First-principles data

Task: estimate the PBE result for elpasolite Rb$_2$KInF$_6$.
Answer: electron band mass 0.56 m_0